MnSe (P63/mmc), (11-20) surface, 9.4 Å film by HISS (remark: not the ground state) -> largest spin moment on one atom 4.457 μB
Y2MnSe3S (R-3m) by PBEsol -> largest spin moment on one atom 4.224 μB, energy of mixing from Y2MnS4 and Y2MnSe4 in the Fd-3m structure 2.447 meV/atom
Mg3ZnO4 (C2/c), Cu substituting for Zn, 1 in 4 by PBEsol (remark: doubtful: this method may have relaxed the cell to another structure than the given one) -> largest spin moment on one atom 0.609 μB
SrAgCrTe3 (P21/m), (001) surface, 9.4 Å film by HSEsol -> largest spin moment on one atom 3.647 μB
KCrO2 (P63/mmc) by PBEsol+U (remark: not the ground state) -> largest spin moment on one atom 2.941 μB
(100)-oriented VGeSb surface (No. 129), slab thickness = 3.6 Å by HSEsol -> largest spin moment on one atom 2.115 μB
(100)-oriented Rb2RuCl5Br surface (No. 107), slab thickness = 10.6 Å by HSE06 -> largest spin moment on one atom 1.563 μB
K2NiF4 (I4/mmm), (001) surface, 13.0 Å film by HSE06 (remark: not the ground state) -> largest spin moment on one atom 1.764 μB
EuIn2Ir4Ge4 (No. 121) by HSE06 -> largest spin moment on one atom 6.944 μB
Ca2VO4 (No. 55) by LDA+U -> largest spin moment on one atom 1.007 μB
Fe5Ni6Ge (No. 71) by HSE06 (remark: doubtful: the cells may be in different spin or electronic states, so their differences needn't come from the stated change) -> largest spin moment on one atom 3.353 μB
Cu2O3 (No. 65) by HSE06 -> largest spin moment on one atom 1.009 μB
ferropseudobrookite (FeTi2O5), (001) surface, slab thickness = 5.0 Å by r²SCAN -> largest spin moment on one atom 3.504 μB
VAlF5 (Immm) by PBEsol -> largest spin moment on one atom 2.340 μB
6H-BaRuO3, Mn atom occupying a Ru lattice site (Mn_Ru) (site 2 of 2), 1-in-6 replacement by r²SCAN -> largest spin moment on one atom 2.551 μB
Ba2BiTaO6 (R-3), W substituting for Ba, 1 in 6 by HSE06 (remark: doubtful) -> largest spin moment on one atom 1.209 μB